Simulation summary

With ωB97M-V/C-PCM//B3LYP-D4 with no outer waters, we obtain for the association of the [Ni(H2O)6]²⁺ and C6H6NO6³⁻ ions in water to form [Ni(C6H6NO6)(H2O)2]⁻ with loss of 4 H2O (ligand, in any protonation state: nitrilotriacetate) (remark: the same calculation in ωB97M-V/SMD missed its lab check) a log K for binding at 25 °C of 42.0.
With DFT-PBEsol, we obtain for wurtzite GaN with Gd on 16.7% of the cation sites ((0001) film at 0% biaxial strain, one quasi-random Ga40Gd8N48 cell) (remark: not checked against measurements) a static k value perpendicular to the c-axis at fixed strain of 11.42 and a static dielectric tensor component ε33 at fixed strain of 13.36.